## Ta3Nb3C4 (P3m1)
PET-OMAD-S (machine-learned potential) results
cell volume per atom: 13.1 Å³ per atom